First-principles data

Calculations on a free-standing (001) film of 6 cation layers cut from monoclinic (P21/c) ZrO2 (with 2 HCl taken up on each face per 27 Å² cell) with PBEsol on r2SCAN+rVV10 geometries (remark: not checked against measurements) yield a surface energy (mean of both faces, relative to the crystal and free HCl at 0 K) of -0.17 J/m2, an energy relative to the bulk monoclinic (P21/c) phase and free HCl at 0 K of -47.5 meV per cation and an energy change from the bare film (per HCl taken up, negative if favorable) of -1.438 eV.
Calculations on a free-standing (110) film of 2 cation layers cut from tetragonal (P42/nmc) Hf0.5Zr0.5O2 (indexed on a 3.6 × 3.6 × 5.2 Å cell, Hf and Zr in alternate planes, with 2 H2O taken up on each face per 26 Å² cell) with LDA on r2SCAN+rVV10 geometries (remark: the same calculation in r2SCAN+rVV10 missed its lab check) yield a surface energy (mean of both faces, relative to the crystal and free H2O at 0 K) of -0.63 J/m2.
With LDA on r2SCAN+rVV10 geometries, we obtain for a free-standing HfO₂ slab (parent phase: tetragonal P42/nmc, orientation: (101), cation layers: 5) (indexed with a = 3.6 Å, b = 3.6 Å, c = 5.2 Å, coverage of 1 HF per 45 Å² on each surface) (remark: not checked against measurements) a surface energy (mean of both faces, relative to the crystal and free HF at 0 K) of 0.54 J/m2, an energy relative to the bulk monoclinic (P21/c) phase and free HF at 0 K of 265.7 meV per cation, an energy of the crystal that it was cut from relative to the bulk monoclinic (P21/c) phase of 114.6 meV per cation and an energy change from the bare film (per HF taken up, negative if favorable) of -2.610 eV.